Calculated properties

With r²SCAN, we obtain for nitrogen trapped by the oxygen vacancy in ruthenium(IV) oxide (RuO2) [P42/mnm, no. 136] (remark: not checked against measurements; run without spin, though r2SCAN would give the crystal moments) a log₁₀ cv for 50% N trapping at 100 °C (cv in vacancies per host atom) of -73.1, a log₁₀ cv for 50% N trapping at 400 °C (cv in vacancies per host atom) of -40.3 and a log₁₀ cv for 50% N trapping at 800 °C (cv in vacancies per host atom) of -25.2.
Calculations on one N atom captured by the V monovacancy in vanadium aluminum carbide (V2AlC) [P63/mmc, no. 194] with RPBE on rescaled r²SCAN geometries (remark: not checked against measurements) yield a log₁₀ cv for 50% N trapping at 100 °C (cv in vacancies per host atom) of -3.1, a log₁₀ cv for 50% N trapping at 400 °C (cv in vacancies per host atom) of -2.4 and a log₁₀ cv for 50% N trapping at 800 °C (cv in vacancies per host atom) of -2.0.